Calculated properties

We ran r²SCAN+rVV10 on the reaction Si-O + H2 → Si-H + H-O of one molecule with one Si-O bond in Si42C10O64 model of amorphous silicon oxycarbide containing 9 at.% carbon and no hydrogen (minimum over the sampled bonds of this type) (remark: this method missed its lab check on reaction energies; the glass is a bond-switching model) and found that its energy of the product minus that of the free molecule plus the empty glass is -0.44 eV.